Calculated properties

With r2SCAN+rVV10 shifted to the HSE06 gap, we obtain for C13H19NO7 (P2_1) a refractive index at long wavelengths of 1.66, an electronic permittivity of 2.76, a refractive index at 589 nm of 1.69, a birefringence at long wavelengths of 0.216, a birefringence at 589 nm of 0.250 and a Abbe number of 31.
Calculations on nickel germanide (Ni3Ge) (I4/mmm) with r2SCAN meta-GGA yield an elastic constant (C11) of 283 GPa, an elastic constant (C12) of 169 GPa, an elastic constant (C13) of 190 GPa, an elastic constant (C33) of 267 GPa, an elastic constant (C44) of 105 GPa and an elastic constant (C66) of 92.5 GPa.
Calculations on titanium iron boride (Ti3Fe5B2) (P4/mbm) with r2SCAN meta-GGA yield a magnetisation of 0.36 T and a spin polarisation at Fermi level of -50 %.
With r2SCAN meta-GGA, we obtain for FeOF (P2_1/c) a Neel temperature of 774 K, a mean field temperature of 1240 K, a Curie Weiss temperature of -1350 K, a magnon bandwidth of 141 meV and a fastest magnon speed of 40 km/s. When FeOF (P42/mnm) is measured, the Néel temperature is 315 K.
Calculations on HfTiInC (P-3m1) with r2SCAN meta-GGA yield a mean interband ε2 from 800 to 2500 nm of 23.
Calculations on Fr3Sb5O9 (P31m) with r2SCAN+rVV10 yield a mean Bader charge (Fr) of 0.88 e, a mean Bader charge (Sb) of 1.80 e and a mean Bader charge (O) of -1.30 e.
With r2SCAN+U+rVV10 shifted to the HSE06 gap, we obtain for francium molybdenum bromide (FrMoBr6) (C2/c) a calculated onset above band gap of 0.20 eV, an onset of direct absorption at 10 per μm of 1.31 eV, a direct absorption at 589 nm of 18 per μm and an efficiency of an ideal solar cell 0.5 μm thick by direct absorption of 25.0 %.
Calculations on intermetallic Cs2LiYBi2 (Ibam) with r2SCAN+rVV10 yield an electron density of states mass of 2.7 m_e, an effective density of conduction states at 300 K of 1.1e+20 per cm³, a distance to the next conduction band of 0.04 eV, a hole mass of 0.84 m_e, a hole density of states mass of 1.5 m_e and an effective density of valence states at 300 K of 4.6e+19 per cm³.
Calculations on Tl2GeBrCl3 (I4mm) with r2SCAN+rVV10 yield a mean Bader charge (Tl) of 0.76 e, a mean Bader charge (Ge) of 1.15 e, a mean Bader charge (Br) of -0.66 e and a mean Bader charge (Cl) of -0.67 e.
With r2SCAN meta-GGA, we obtain for zirconium iridium silicide (Zr2Ir3Si5) (Ibam) a unscreened plasma energy of free electrons of 2.50 eV, a least unscreened plasma energy over polarisations of 1.90 eV, a lowest plasmon of 20.86 eV, a sunlight absorbed by an opaque piece of 52 %, a daylight through a 10 nm film of 24 % and a width of hyperbolic range of 0.00 eV.
Calculations on CaPtF5 (C2/c) with r2SCAN meta-GGA yield a gap slope with pressure of -20.6 meV/GPa, a calculated gap slope with log volume of 1.53 eV, a calculated least direct gap slope with log volume of 1.04 eV, a log moment slope with log volume of 0.60 and a hydrostatic bulk modulus of 74.0 GPa.
Calculations on NiAs-type AlAs (P63/mmc) with r2SCAN meta-GGA yield a plasma frequency of 3.68 eV, a rms Fermi velocity of 8.17 ×10⁵ m/s, a resistivity times mean free path of 32.8 ×10⁻¹⁶ Ω m², a lowest plasma frequency of 3.41 eV, a highest plasma frequency of 4.17 eV and a resistivity times mean free path along best axis of 26.4 ×10⁻¹⁶ Ω m².
Calculations on K2FeNp3O12 (P-1) with r2SCAN+U yield a field gradient Vzz (K) of -0.57 ×10²¹ V/m², a field gradient's asymmetry (K) of 0.85, a quadrupole coupling size (K) of 0.826 MHz, a highest NQR line (K) of 0.460 MHz, a field gradient Vzz (Fe) of 3.30 ×10²¹ V/m² and a field gradient's asymmetry (Fe) of 0.49.
Calculations on intermetallic Co7Ga3 (C2/m) with r2SCAN meta-GGA yield a mean Bader basin volume (Co) of 11.5 Å³ and a mean Bader basin volume (Ga) of 11.7 Å³.
With r2SCAN meta-GGA, we obtain for ZrIr2In7 (I4/mmm) a field gradient Vzz (Zr) of -2.93 ×10²¹ V/m², a field gradient's asymmetry (Zr) of 0.00, a quadrupole coupling size (Zr) of 12.5 MHz and a highest NQR line (Zr) of 3.74 MHz.
With r2SCAN meta-GGA, we obtain for calcium lanthanum rhodium germanide (CaLaRhGe2) (C2/m) a volume of 23.3 Å³/atom.
With HSE06 hybrid DFT, we obtain for magnesium titanium vanadium oxide (Mg30TiVO32) (P4/mmm) a sizes of the largest moments within atomic spheres (V) of 2.19 μB and a sizes of the largest moments within atomic spheres (Ti) of 1.29 μB.
Calculations on La2Ni3RhGe4 (P-4m2) with r2SCAN meta-GGA yield a states at the Fermi level of 0.53 per eV per atom.
With r2SCAN meta-GGA, we obtain for PrSbO4 (P21/c) a hole mass (along b) of 2.8 m_e, a hole mass (at 20° from [10−1]) of 5.9 m_e and a hole mass (at 28° from [101]) of 9.4 m_e.
Calculations on C14H13N4O6V (P-1) with r2SCAN+rVV10 yield an electrons per atom (filled shells, N 2p) of 2.9, a band centre from the valence band top (filled shells, N 2p) of -5.85 eV, an electrons per atom (filled shells, H 1s) of 0.7 and a band centre from the valence band top (filled shells, H 1s) of -6.00 eV.
With r2SCAN+rVV10, we obtain for indium sulfide (InS) (Immm) an electron effective mass of 0.31 m_e. Experimentally, InS (orthorhombic, Pnnm) has an electron mass of 0.4 m_e.
Calculations on potassium zinc plutonium selenide (KZnPuSe3) (Cmcm) with r2SCAN+rVV10 yield an energy above hull of 18 meV/atom, a cohesive energy of 3.89 eV/atom, a density of 5.84 g/cm³ and a formation energy with spin-orbit coupling of -1.466 eV/atom.
Calculations on OsO2F3 (Pc) with r2SCAN+rVV10 yield a gap slope with pressure of 9.7 meV/GPa, a calculated gap slope with log volume of -0.22 eV, a calculated least direct gap slope with log volume of -0.22 eV and a hydrostatic bulk modulus of 22.3 GPa.
Calculations on Fr2BaP2O6 (R-3m) with r2SCAN meta-GGA yield a nearest neighbours (P–O) of 1.54 Å, a nearest neighbours (Ba–O) of 2.67 Å and a nearest neighbours (Fr–O) of 3.25 Å.